1. lithium copper iron fluoride LiCuFeF6 [C2, no. 5]: r²SCAN+U formation energy per atom -2.5 eV atom⁻¹